DFT results

rev-vdW-DF2 gives Sc2Ge2Te5 (P-3m1) (under uniaxial strain of -3.6% in the [0001] direction) a mean transverse strain of 0.897 %.
PBE gives Ga3AlN4 (P3m1) (+1% uniaxial strain along [0001]) a mean transverse strain of -0.174 %.
PBEsol gives TaScSbP (P-6m2) (under uniaxial strain of +1.2% in the [1-100] direction) a mean transverse strain of -0.414 %.
PBE gives BiLi6KO6 (R-3m) (under uniaxial strain of +0.5% in the [1-100] direction) a mean transverse strain of -0.144 %.